DFT results

Cu2InGaO4 in Pnnm, -1% biaxial strain in the (100) plane | BLYP | strain energy 2.143 meV atom⁻¹ | average in-plane stress (σxx + σyy)/2 (tensile > 0) -2.596 GPa
hexagonal GaS, (0001) plane strained biaxially by -1.5% | PBE+D3(BJ) | strain energy 4.581 meV atom⁻¹ | average in-plane stress (σxx + σyy)/2 (tensile > 0) -2.153 GPa
delta-MoN in P63mc, +1.2% biaxial strain in the (0001) plane | PET-MAD-S 1.6 (machine-learned potential) | strain energy 3.738 meV atom⁻¹ | average in-plane stress (σxx + σyy)/2 (tensile > 0) 4.852 GPa
orthorhombic PtNiSi₂ in #31, [010] axis strained uniaxially by -0.75% | MACE-MPA-0 (machine-learned potential) | strain energy 0.389 meV atom⁻¹ | uniaxial stress (tension positive) -1.230 GPa
tetragonal ScNbSn₄ in #97, (110) plane strained biaxially by -0.75% | MACE-MPA-0 (machine-learned potential) | strain energy 0.903 meV atom⁻¹ | average in-plane stress (σxx + σyy)/2 (tensile > 0) -0.824 GPa
Al3GaO6 in Cm, -1.5% biaxial strain in the (010) plane | PBEsol | strain energy 5.674 meV atom⁻¹ | average in-plane stress (σxx + σyy)/2 (tensile > 0) -6.291 GPa
cubic CoTiF₆ in #225, (001) plane strained biaxially by -1.5% | MACE-MPA-0 (machine-learned potential) (remark: not the ground state) | strain energy 4.452 meV atom⁻¹ | average in-plane stress (σxx + σyy)/2 (tensile > 0) -3.280 GPa
cubic ZnTe, (001) plane strained biaxially by -0.5% | LAK | strain energy 0.115 meV atom⁻¹ | average in-plane stress (σxx + σyy)/2 (tensile > 0) -0.275 GPa
rhombohedral Co₂PtNi₂ in #166, (0001) plane strained biaxially by +1.6% | PBEsol (remark: doubtful) | strain energy 9.016 meV atom⁻¹
orthorhombic InGaNAs in #25, (100) plane strained biaxially by -1% | PBEsol (remark: doubtful) | strain energy 1.343 meV atom⁻¹
tetragonal ordered Ta₀.₅Nb₀.₅Ru in #123, (100) plane strained biaxially by -1.5% | PET-OMat-S (machine-learned potential) | strain energy 8.152 meV atom⁻¹ | average in-plane stress (σxx + σyy)/2 (tensile > 0) -5.309 GPa
L10 NiZn, (001)-plane biaxial strain: -2.4%, cell clamped out of plane | PET-OMAD-S (machine-learned potential) | strain energy 15.07 meV atom⁻¹ | average in-plane stress (σxx + σyy)/2 (tensile > 0) -9.223 GPa
trigonal Li₂TaO₂ in #164, [010], [100] shear strain component = +4.5% | PET-OMAD-S (machine-learned potential) | strain energy 2.032 meV atom⁻¹ | shearing stress 1.702 GPa
CdZnSSe in P3m1, -0.75% biaxial strain in the (0001) plane | Stillinger-Weber (force field) | strain energy 1.108 meV atom⁻¹ | average in-plane stress (σxx + σyy)/2 (tensile > 0) -1.014 GPa
cubic Hg₂Nb₂O₇ in #227, (001) plane strained biaxially by -0.5% | MACE-MPA-0 (machine-learned potential) | strain energy 0.439 meV atom⁻¹ | average in-plane stress (σxx + σyy)/2 (tensile > 0) -1.038 GPa
monoclinic Pb₃Cd₂Se₅ in #12, (001) plane strained biaxially by -2% | r2SCAN | strain energy 7.808 meV atom⁻¹ | average in-plane stress (σxx + σyy)/2 (tensile > 0) -2.276 GPa